Calculated properties

PBE+D3 gives Ga2AlB3P6 in P3m1 a computed band gap Eg of 0.00 eV.
vdW-DF-C09 gives Sr2ZrPbO6 in P4/m (on the lattice of Sr2ZrSnO6) a harmonic average of the effective mass of holes over crystal directions of 1.285 m₀.
DFT (PBEsol) gives Hg2SnSe2Te in Imm2 an E_form of -0.21 eV/atom.
MACE-MPA-0 (machine-learned potential) predicts that NbTiO4 in Cmmm (remark: without LO-TO splitting) has a top zone-centre optical mode of 578 1/cm.
DFT (PBEsol) predicts that Fe2Co3Ni3 in P-4m2 (remark: doubtful: it includes the strain energy of another functional's geometry) has an E_form of -0.03 eV/atom.
DFT (PBEsol) gives GeSi2C2Sn in Imm2 an atomic volume of 14.9 Å³/atom.
PBEsol+U gives BaCoSO in Cmcm (+2% biaxial strain in the (100) plane, other dimensions held) a net magnetic moment μ of 0.75 μ_B/atom.
DFT (PBE) gives In3V3As8 in Pm a density of electronic states g(E) within roughly 0.4 eV on either side of the Fermi level of 0.587 states/eV per atom, a spin polarization near EF of 1.35 % and a highest spin magnetic moment among all atomic sites of 0.460 Bohr magnetons.
DFT (PBE) gives ordered In0.5Ga0.5Se in I222 (+2% biaxial strain in the (001) plane, other dimensions held) a strain energy Es of 4.057 meV atom⁻¹ and a half-trace of the in-plane stress tensor (compression negative) of 1.240 GPa.
PBE+D3(BJ) predicts that tetragonal tin monoxide (+1.6% biaxial strain in the (100) plane) has a lattice parameter c of 4.824 Å, a ρ_calc of 6.300 g/cm^3, an average distance from each atom to its closest neighbor of 2.234 Å, a shortest O–neighbor distance in the first coordination shell of 2.234 Å, a distance from oxygen to the furthest atom in its first coordination sphere of 2.256 Å and an εzz (z normal to the (100) plane) of -1.643 %. When unstrained SnO (litharge type (B10), P4/nmm) is measured, c = 4.816 Å. When unstrained SnO (tetragonal, PbO (red) type, P4/nmm) is measured, the density is 6.4 g/cm³ (X-ray).
HSE06@PBE predicts that bridgmanite (magnesium metasilicate) in Pnma (at 2.5 GPa) has a computed lowest direct bandgap of 8.217 eV. Measurements on MgSiO3 (enstatite, Pbca) at ambient pressure find a band gap of 8.8 eV (300 K, normal-incidence specular reflectance).
MS2 gives body-centered tetragonal indium a density of electronic states g(E) within roughly 0.2 eV on either side of the Fermi level of 0.444 states/eV per atom and a mean carrier speed at the Fermi energy of 15.55 10⁵ m/s.
DFT (PBE) predicts that Cd2InGa3O8 in R-3m (+2.4% biaxial strain in the (0001) plane) has a computed band gap Eg of 1.33 eV.
CHGNet 0.3.0 (machine-learned potential) predicts that BaAg2SnS4 in I222 (+4.5% shear strain between [100] and [010]) has a strain energy Es of 1.727 meV atom⁻¹ and a tangential stress of 0.486 GPa.
DFT (LDA) gives SbOBr (antimony oxybromide) in Pnma a computed lowest direct bandgap of 2.343 eV.
GW (G0W0@PBEsol) gives Zr2N2O in I4/mmm a computed lowest direct bandgap of 2.976 eV.